Computed values

[HISS] interstitial oxygen in amorphous indium gallium zinc oxide (In:Ga:Zn = 4:2:3), at a site where it rests at charge 0 as a peroxide ion, with O bonded to In at 2.12 Å, In at 2.20 Å, In at 2.55 Å, and O bonded to Zn at 1.94 Å, In at 2.18 Å, Ga at 2.23 Å (remark: a learned potential made the glass; not checked against measurements, and a related check on crystals missed; a single hole may be bound too weakly; one site in one model; includes a lasting rearrangement of the glass): U_eff = -1.11 eV
[DLPNO-CCSD(T)/CBS//B3LYP-D4 plus ωB97M-V/SMD solvation] aqueous cleavage of the Si-H bond of Si(OSiH3)(SiH3)2-H (a cluster model of silicon's native oxide) by F⁻, associative attack at 1 molar etchant, with 3 more water molecules included explicitly (remark: this method missed its lab check; no saddle was found, so a constrained structure stands in for it): G(TS1) − G(separated reactants) for Si–F formation at 25 °C = 53.0 kJ/mol
[HSE06 on r2SCAN geometries] Ga2O3 (amorphous), Ga atom (bonded to 5 O at 1.83 to 2.02 Å), pristine, quenched model 2 (remark: such values missed their lab check; a learned potential made the glass): gallium-71 quadrupolar coupling C_Q = -17.1 MHz
[RPBE//rev-vdW-DF2] elementary step SiCl3F* + * → SiCl3* + F* on tetragonal MoSi2(112) with Si termination: transition-state energy referenced to the vapour-phase reactant = 1.56 eV
[LDA on r2SCAN+rVV10 geometries] short-circuited SrIrO3/KNbO3/SrIrO3 (001) capacitor with a tetragonal P4mm film and SrO-terminated electrodes, 17 cation planes with NbO2 outermost, SrIrO3 (Pm-3m perovskite) strained to the film's in-plane cell, sharp-interface monodomain model (remark: not checked against measurements; sensitive to the k-mesh; carriers spilled into the film in r2SCAN+rVV10, so barriers and fields reflect a pinned band edge, not the interface): Ez in the film (+z along the out-of-plane polarization) = -1.4 MV/cm
[HSE] interstitial O in amorphous In-Ga-Zn oxide (In:Ga:Zn = 3:1:1), at a site where it rests at charge 0 as a peroxide ion, with O bonded to In at 2.19 Å, In at 2.24 Å, and O bonded to Zn at 2.05 Å, In at 2.21 Å, In at 2.22 Å (remark: a learned potential made the glass; not checked against measurements, and a related check on crystals missed; a single hole may be bound too weakly; one site in one model): U_eff = -0.51 eV
[RPBE//rev-vdW-DF2] reaction SiF3CH3* → CH3* + SiF3* on Si-terminated PtSi(011) (axes b < a < c) (remark: not checked against measurements): ΔE_rxn (species adsorbed separately) = -0.99 eV
[r2SCAN+rVV10] Si/TiN(111) (single adatom, 1 ML NH adsorbed at next-layer N sites) (remark: an idealized termination): nearest N neighbor distance at the minimum-energy binding site = 1.85 Å, height h at the preferred adsorption site, above the top atom of the clean surface = 0.11 Å, q_Bader at the most stable adsorption site = 1.72 e, magnitude of the adatom's Hirshfeld magnetic moment (spin only) at the lowest-energy site = 0.00 Bohr magnetons
[r2SCAN+rVV10//rev-vdW-DF2] the reaction cyclo[CH2CH2CH2CHCHCH]* → chd* + H* on Si-terminated C54-TiSi2(111), chd: 1,3-cyclohexadiene (remark: not checked against measurements): ΔE_rxn (species adsorbed separately) = 0.42 eV
[binary-encounter-Bethe (BEB) theory on Hartree-Fock orbitals with an ωB97M-V threshold] gaseous GeMe3Et, name: ethyltrimethylgermane (remark: not checked against measurements): total ionization cross section at an incident electron energy of 10 eV = 0.0585 Å², total ionization cross section at an incident electron energy of 12 eV = 0.595 Å², total ionization cross section at an incident electron energy of 15 eV = 2.01 Å², total ionization cross section at an incident electron energy of 20 eV = 6.25 Å², total ionization cross section at an incident electron energy of 30 eV = 12.2 Å², total ionization cross section at an incident electron energy of 50 eV = 17.0 Å²
[r2SCAN-D4//ωB97X-D3(BJ)] gas-phase dissociative electron attachment e⁻ + Bi(OtBu)3 → Bi(OtBu)2 + OtBu⁻ (remark: not checked against measurements): thermochemical threshold at 0 K = 0.99 eV
[HSE] ordered Hf0.5Zr0.5O2 [No. 7], Fe_Hf defect, polar orthorhombic phase, Hf and Zr in alternate (001) planes, charge 0, spin 3, about C1 symmetry, nucleus: O with 1 Fe at 2.08 Å, 2 Zr at 2.11 to 2.24 Å and 1 Hf at 2.23 Å, 2.08 Å from the atom with the most spin (remark: a lower, rearranged state exists): smallest-magnitude principal value of the ¹⁷O hyperfine tensor = -5.46 MHz, ¹⁷O principal hyperfine coupling constant (middle by magnitude) = -6.09 MHz, largest-magnitude principal value of the ¹⁷O hyperfine tensor = -13.2 MHz, core spin-polarisation contribution to A_iso(¹⁷O) = 2.22 MHz
[HSE06 ΔSCF on r2SCAN geometries] amorphous In2O3, O atom (neighbours In at 2.04 Å (which has 4 O), In at 2.08 Å (6 O), In at 2.15 Å (5 O); 2.31 Å from the defect) at an O vacancy (charge 0; the missing O was bonded to 4 In; nearest metals In at 1.8 Å, In at 2.0 Å, In at 2.6 Å, In at 3.0 Å and In at 3.7 Å) (remark: not checked against measurements; a learned potential made the glass; it may ionize in a larger cell): XPS chemical shift ΔEb of the O 1s level relative to its mean in the defect-free film = 0.32 eV
[ωB97M-V//ωB97X-D3(BJ)] gaseous Ga(NMe3), name: (trimethylamine)gallium: energy change of the cation on relaxation from the neutral geometry = -0.07 eV
[RPBE on r2SCAN+rVV10 geometries] a shorted capacitor of wurtzite GaN (0001) between Mo-ended MoN(0001) electrodes, 8 cation planes thick, NiAs-type MoN strained to fit the film, single domain (remark: the same calculation in r2SCAN+rVV10 missed its lab check; an interface reacted; carriers spilled into the film in r2SCAN+rVV10, so barriers and fields reflect a pinned band edge, not the interface; includes any change in the interface's bonding): n-type Schottky barrier for P away from the electrode relative to P toward it = -0.55 eV
[r²SCAN] CeO2 (ceria) [No. 225], cubic fluorite phase, [110] tensile loading, zero lateral and shear stresses: strain energy at 1% tensile strain = 0.7 meV atom⁻¹, strain energy at 2.5% tensile strain = 4.2 meV atom⁻¹, strain energy at 5% tensile strain = 15.7 meV atom⁻¹, strain energy at 7.5% tensile strain = 33.1 meV atom⁻¹, strain energy at 10% tensile strain = 55.4 meV atom⁻¹, strain energy at 12.5% tensile strain = 81.4 meV atom⁻¹